Calculated properties

## tetragonal TaRh2Ga [P4/mmm], on the lattice of VRh2Ga
DFT-PBEsol results
density of states within about 0.2 eV of the Fermi level: 0.421 states/eV per atom
mean Fermi velocity: 6.829 10⁵ m/s
Drude plasma energy (mean over directions): 6.658 eV
Drude plasma energy (in the basal plane): 6.626 eV
Drude plasma energy (along c): 6.720 eV
resistivity times mean free path, ρλ (mean over directions): 8.467 10⁻¹⁶ Ω m²

## tetragonal YPdZnGe2 [I-4m2]
PBEsol+SOC results
density of states within about 0.2 eV of the Fermi level: 0.209 states/eV per atom

## hexagonal LaPtGa [P63/mmc]
DFT-r2SCAN results
density of states within about 0.2 eV of the Fermi level: 0.680 states/eV per atom
Drude plasma energy (mean over directions): 4.349 eV
Drude plasma energy (in the basal plane): 4.159 eV
Drude plasma energy (along c): 4.706 eV
resistivity times mean free path, ρλ (mean over directions): 13.12 10⁻¹⁶ Ω m²
resistivity times mean free path, ρλ (in the basal plane): 14.54 10⁻¹⁶ Ω m²

## MgCoGa [I4mm], on the lattice of MgRuGa
DFT-PBEsol results
density of states within about 0.2 eV of the Fermi level: 0.579 states/eV per atom
mean Fermi velocity: 3.915 10⁵ m/s
spin polarisation near the Fermi level: -7.15 %
largest spin moment on one atom: 0.714 μB

## tetragonal YCu5Te [P4/mmm]
WC results
density of states within about 0.2 eV of the Fermi level: 0.538 states/eV per atom

## tetragonal ZrPdCu [I4mm]
r²SCAN+SOC results
density of states within about 0.2 eV of the Fermi level: 0.437 states/eV per atom
mean Fermi velocity: 4.667 10⁵ m/s

## tetragonal MgAg4Zn2Ga [P4/mmm], on the lattice of MgPd4Zn2Ga
DFT (LDA) results
density of states within about 0.2 eV of the Fermi level: 0.233 states/eV per atom

## cubic ScNbCo4 [F-43m], +1% biaxial strain in the (110) plane
DFT-r2SCAN results
density of states within about 0.2 eV of the Fermi level: 1.260 states/eV per atom
energy relative to the unstrained cell: 3.007 meV/atom
mean in-plane stress, positive in tension: 3.677 GPa

## hexagonal Cr3N [P6322], -3% biaxial strain in the (0001) plane
DFT-HSE06 results
density of states within about 0.2 eV of the Fermi level: 0.577 states/eV per atom
energy relative to the unstrained cell: 30.67 meV/atom
mean in-plane stress, positive in tension: -17.68 GPa

## MgCd2Te3 [P-3m1]
LAK results
density of states within about 0.2 eV of the Fermi level: 0.268 states/eV per atom

## rhombohedral ZnGeAs2 [R3m], on the lattice of ZnSnAs2
MS-PBEl results
density of states within about 0.2 eV of the Fermi level: 0.175 states/eV per atom
mean Fermi velocity: 3.891 10⁵ m/s

## Cu2NiSiS3Te [Cm]
DFT-r2SCAN results
density of states within about 0.2 eV of the Fermi level: 0.310 states/eV per atom
spin polarisation near the Fermi level: -74.64 %
largest spin moment on one atom: 1.207 μB

## hexagonal CaCu2Au3 [P6/mmm], on the lattice of CaCu2Zn3
DFT-PBEsol results
density of states within about 0.2 eV of the Fermi level: 0.306 states/eV per atom
Drude plasma energy (mean over directions): 5.799 eV
Drude plasma energy (in the basal plane): 4.758 eV
Drude plasma energy (along c): 7.457 eV
resistivity times mean free path, ρλ (mean over directions): 11.90 10⁻¹⁶ Ω m²
resistivity times mean free path, ρλ (in the basal plane): 16.40 10⁻¹⁶ Ω m²

## orthorhombic Ca2BiSb2 [Immm], -1.2% biaxial strain in the (100) plane
rMS-RPBEl results
density of states within about 0.2 eV of the Fermi level: 0.398 states/eV per atom
energy relative to the unstrained cell: 1.761 meV/atom
mean in-plane stress, positive in tension: -0.737 GPa

## ZrCo2BSi [I4mm]
r²SCAN+rVV10 results
density of states within about 0.2 eV of the Fermi level: 0.460 states/eV per atom

## orthorhombic Ti2TaMo3 [Cmmm], +2% uniaxial strain along [100], other dimensions held
DFT-r2SCAN results
density of states within about 0.2 eV of the Fermi level: 1.476 states/eV per atom
energy relative to the unstrained cell: 4.902 meV/atom
uniaxial stress, positive in tension: 4.834 GPa

## orthorhombic Y2AlSi3 [Imm2]
BEEF-vdW results
density of states within about 0.2 eV of the Fermi level: 0.427 states/eV per atom

## cubic NbO [Pm-3m], +0.5% uniaxial strain along [111]
DFT-PBEsol results
density of states within about 0.2 eV of the Fermi level: 0.375 states/eV per atom
energy relative to the unstrained cell: 0.287 meV/atom
uniaxial stress, positive in tension: 1.497 GPa

## orthorhombic W3Ir5 [Amm2], on the lattice of V3Ir5
DFT-r2SCAN results
density of states within about 0.2 eV of the Fermi level: 0.493 states/eV per atom

## AlB2-type TaB2 [P6/mmm], +2.4% biaxial strain in the (10-10) plane
vdW-DF-cx results
density of states within about 0.2 eV of the Fermi level: 0.366 states/eV per atom
mean Fermi velocity: 8.181 10⁵ m/s
energy relative to the unstrained cell: 20.22 meV/atom
mean in-plane stress, positive in tension: 14.29 GPa

## cubic Ba2ZrNbO6 [Fm-3m], at 2 GPa
optB88-vdW results
density of states within about 0.2 eV of the Fermi level: 0.220 states/eV per atom

## FeB-type HfSi, +2.25% shear strain between [010] and [100]
DFT-PBEsol results
density of states within about 0.2 eV of the Fermi level: 0.223 states/eV per atom
energy relative to the unstrained cell: 4.141 meV/atom
shear stress: 3.537 GPa

## Al2PSb [R-3m]
DFT-PBEsol results
density of states within about 0.2 eV of the Fermi level: 0.362 states/eV per atom
shear modulus (Hill average): 28.03 GPa
Young's modulus (Hill average): 75.62 GPa
Poisson's ratio (Hill average): 0.349
longitudinal speed of sound in a polycrystal: 5.215 km/s
transverse speed of sound in a polycrystal: 2.513 km/s

## tetragonal Nb5Mo3 [P4/mmm], +2% biaxial strain in the (100) plane
HISS results
density of states within about 0.2 eV of the Fermi level: 0.739 states/eV per atom
energy relative to the unstrained cell: 17.47 meV/atom
mean in-plane stress, positive in tension: 7.939 GPa

## Ta3NbC2N2 [Pmm2]
LDA (VWN) results
density of states within about 0.2 eV of the Fermi level: 0.531 states/eV per atom

## hexagonal YbHgSn [P63mc], +1% biaxial strain in the (0001) plane
WC results
remark: doubtful
density of states within about 0.2 eV of the Fermi level: 1.011 states/eV per atom

## fluorite-type PtSn2 [Fm-3m], -1.2% biaxial strain in the (110) plane
WC results
density of states within about 0.2 eV of the Fermi level: 0.354 states/eV per atom
mean Fermi velocity: 8.688 10⁵ m/s

## HfSTe [C2/m]
DFT (LDA) results
density of states within about 0.2 eV of the Fermi level: 0.168 states/eV per atom

## orthorhombic IrGa2 [Immm]
rev-vdW-DF2 results
density of states within about 0.2 eV of the Fermi level: 0.261 states/eV per atom
mean Fermi velocity: 6.636 10⁵ m/s
Drude plasma energy (mean over directions): 4.952 eV
resistivity times mean free path, ρλ (mean over directions): 15.77 10⁻¹⁶ Ω m²

## LaNiCuSi2 [I-4m2], on the lattice of ZrNiCuSi2
WC results
density of states within about 0.2 eV of the Fermi level: 0.575 states/eV per atom

## tetragonal YC2 [I4/mmm], -2% biaxial strain in the (001) plane
DFT-r2SCAN results
density of states within about 0.2 eV of the Fermi level: 0.243 states/eV per atom
mean Fermi velocity: 9.640 10⁵ m/s
energy relative to the unstrained cell: 9.864 meV/atom
mean in-plane stress, positive in tension: -5.993 GPa

## orthorhombic Sr2Ag2Al [Immm]
DFT-HSE06 results
density of states within about 0.2 eV of the Fermi level: 0.451 states/eV per atom
shear modulus (Hill average): 16.35 GPa
Young's modulus (Hill average): 42.76 GPa
Poisson's ratio (Hill average): 0.308
longitudinal speed of sound in a polycrystal: 3.440 km/s
transverse speed of sound in a polycrystal: 1.812 km/s